Calculated properties

YInSe$_3$ (space group #62) by r²SCAN+rVV10 => K$_0$ 62 GPa
LuIn (space group #221) by r²SCAN+rVV10 => shear modulus μ 24 GPa, Young modulus 63 GPa
ZrVO4 (space group P2/c) by r2SCAN => formation enthalpy -3.17 eV atom⁻¹
cadmium ferrite (CdFe$_2$O$_4$), (100) slab by r²SCAN+U (remark: may be polar) => specific surface energy 1.39 J m⁻²